a complex of added H and an O dangling bond (two Hf nearest neighbors) in the vicinity of the a-HfO2/single-layer WS2 interface (within non-crystalline HfO2, 1.4 Å from interface no. 2) was studied in r²SCAN+rVV10 (remark: one site in one model; shallow levels aren't counted; a lower structure may be missing), where its thermodynamically stable charge state over the entire 1L-WS2 band gap equals 0.00 e.